- C1 N2 Ta6 (#162): r²SCAN ΔEf -0.91 eV per atom
- ordered Ba0.2Sr0.8O (#166): r²SCAN ΔEf -2.92 eV per atom
- LiSr4Si4N8F (P4nc): r²SCAN ΔEf -1.61 eV per atom
- I1 S1 Zr1 (#63): r²SCAN+rVV10 ΔEf -1.53 eV per atom
- Zn3Te2S (Cc): r²SCAN+rVV10 ΔEf -0.65 eV per atom
- Cu1 Li5 N3 Ni2 (#38): r²SCAN ΔEf -0.37 eV per atom
- Zr3BeO (Cmcm): r²SCAN ΔEf -1.27 eV per atom
- Au1 Pt1 (#166): r²SCAN ΔEf 0.03 eV per atom
- HfCu4Au (F-43m): r²SCAN ΔEf -0.28 eV per atom
- hexagonal close-packed zinc metal: r²SCAN ΔEf 0.00 eV per atom
- La7Ga16ZrO36 (P1): HSEsol ΔEf -2.54 eV per atom
- Cu1 Pt2 Ti1 (#139): r²SCAN+rVV10 ΔEf -0.82 eV per atom